Calculated properties

- F grain-boundary diffusion in the (20-21)[1-210] symmetric tilt GB of HCP Ru: r2SCAN (remark: this method missed its lab check) migration barrier of the F_Ru–V_Ru complex in the [1-210] direction 1.59 eV, migration barrier of the F_Ru–V_Ru complex in the [10-1-4] direction 3.61 eV, F interstitial migration barrier along [1-210] 0.68 eV, F interstitial migration barrier along [10-1-4] 2.31 eV
- fluorinated α-Al2O3(0001), with 5.1 terminal F and 5.1 bridging F per nm², etch step *AlF2 + *O + HF(g) + H2O(g) → *AlF2-F + *O-H + H2O(g) (HF splitting its H-F bond over AlF2 and O, with H2O as the proton's relay), 1.37 nm² cell: RPBE//r²SCAN+rVV10 (remark: not checked against measurements; a barrierless path may exist; a better way to the gas may need less; a higher saddle may lie on the way; no saddle was found; other bonds change too; the product isn't quite the equation's) activation energy relative to the start of the reaction path 1.26 eV
- rhombohedral lanthanum aluminium oxide (R-3c), Ta$_{\mathrm{La}}$: DD-RSH-CAM (remark: spin-orbit coupling matters here, and is left out; less sure for a partly filled d or f shell; r2SCAN misplaces the host's 4f levels; the host's gap may be too wide) ε(+2/+1) − E$_v$ 4.10 eV, E$_c$ − ε(+2/+1) 2.32 eV, ε(+1/0) − E$_v$ 4.78 eV, E$_c$ − ε(+1/0) 1.64 eV, ε(0/-1) − E$_v$ 6.02 eV, E$_c$ − ε(0/-1) 0.40 eV
- Ru-Al compound Ru$_2$Al$_3$ (I4/mmm), vacancy-mediated migration of Ir, on Al's site, paired with a vacancy of Al: r2SCAN net Bader charge of the Ir atom in the transition state -2.05 e, magnetic moment of Ir at the transition state 0 μB, transition-state relaxation volume -5.0 Å³, shortest Ir-Al interatomic distance at the saddle point 2.49 Å, shortest Ir-Ru interatomic distance at the saddle point 2.60 Å